{"compound": "hexagonal La3CaSb2Te3", "space_group": "P6_3/mcm", "method": "DFT (PBE)", "cell volume per atom [A^3/atom]": 30.5}
{"compound": "La3Cu3Bi4", "space_group": "I-43d", "method": "r2SCAN+rVV10", "cell volume per atom [A^3/atom]": 25.2}